Calculated properties

Ti₂NBr [Pmm2] (biaxially strained by +1.5% in the (001) plane) was studied in rev-vdW-DF2, where its density of states within about 0.2 eV of the Fermi energy equals 0.557 states/eV per atom and its mean carrier speed at the Fermi energy equals 2.158 10⁵ m/s.